Calculated properties

According to r2SCAN ΔSCF, an O atom (of a hydroxyl; neighbours Zn at 1.91 Å (which has 3 O), In at 2.11 Å (6 O), Zn at 2.40 Å (5 O); H at 0.998 Å; 1.0 Å from the defect) at interstitial H (charge -1; as a hydroxyl; nearest metals Zn at 2.2 Å, Zn at 2.4 Å, In at 2.8 Å, Ga at 2.9 Å and Zn at 3.1 Å) in amorphous InGaZnO4 (remark: a learned potential made the glass; metals trap two of the electrons, and in HSE06 such forms are almost never as stable as charge +1; includes a lasting rearrangement of the glass; without the cell's charged background, about 0.2 eV higher per unit of positive charge) has an O 1s core-level shift (CLS) from the mean O binding energy in the pristine film of 0.69 eV.
At the r2SCAN ΔSCF on r2SCAN+rVV10 geometries level, an O atom (in O2; bonded to O, and to C of the surface) of reacted O2 (turned into CH3O2 (with CH3 from the slab, on Si)) on amorphous SiO2 with 4.1 Si-CH3 per nm² (coverage 0.69 per nm²) (remark: not checked against measurements; one small patch, and a learned potential made the glass; other products may be lower; less sure, as electrons probably drifted into a level that the hole pulls down) shows an oxygen 1s core-electron binding energy shift (ΔCEBE) from O bonded to 2 H in gaseous H2O of -0.66 eV and a final-state contribution to the O 1s core-level shift relative to O bonded to 2 H in gas-phase H2O of -2.66 eV.